DFT results

At the DFT-HSE06 level, olivine-type Ca₂GeS₄ shows a calculated band gap of 3.71 eV.